DFT results

## Ta at the (20-21)[1-210] symmetric tilt grain boundary in hcp Ru, one solute atom per 0.72 nm²
RPBE results
remark: the same calculation in r2SCAN missed its lab check
E$_{seg}$ at the most favorable segregation site, relative to a substitutional site in bulk Ru (negative if bound): -0.51 eV